Bi2Te2O5(TeO3)2 in P21/c; r²SCAN; ⟨ħω_LO⟩: 43 meV
Lu4Hf3O12 in P-1; r²SCAN; ⟨ħω_LO⟩: 70 meV
YSbSe3 in P21/m; r2SCAN+rVV10 and r2SCAN; ⟨ħω_LO⟩: 24 meV
B3 beryllium sulphide; r²SCAN; ⟨ħω_LO⟩: 84 meV
La2Pd2O7 in Fd-3m; r²SCAN; ⟨ħω_LO⟩: 40 meV
YCu3S3 in R-3; r²SCAN; ⟨ħω_LO⟩: 34 meV
Zn2In2S5 in R3m; r2SCAN+rVV10 and r2SCAN; ⟨ħω_LO⟩: 34 meV
BaSr3Ge2 in Pmc21; r²SCAN; ⟨ħω_LO⟩: 16 meV
Ca12Bi4PN3 in Im-3m; r2SCAN+rVV10 and r2SCAN; ⟨ħω_LO⟩: 31 meV
orthorhombic perovskite calcium hafnium sulfide; r²SCAN; ⟨ħω_LO⟩: 37 meV
TlErS2 in R-3m; r2SCAN+rVV10 and r2SCAN; ⟨ħω_LO⟩: 28 meV
strontium scandate in Fd-3m; r²SCAN; ⟨ħω_LO⟩: 72 meV
β-zinc oxalate; r²SCAN; ⟨ħω_LO⟩: 32 meV
MgAs2Se4 in R-3m; r2SCAN+rVV10 and r2SCAN; ⟨ħω_LO⟩: 24 meV
MgZn3O4 in Cm; r²SCAN; ⟨ħω_LO⟩: 73 meV
Cd5TeS4 in I-4m2; r2SCAN+rVV10 and r2SCAN; ⟨ħω_LO⟩: 33 meV